[r2SCAN+rVV10] Cs2Pb2Se3 (space group I213), neutral vacancy on the Se sublattice: change of the net moment by a vacancy = 0.00 μB
[r2SCAN] Sr2Pd3Sb2As (space group Immm): net moment = 0.00 μB/atom
[r2SCAN] HfFe4Al8 (space group I4/mmm): shear modulus = 96 GPa, Young's modulus = 231 GPa
[r2SCAN] YIrSi (201) (space group P213): work function = 4.03 eV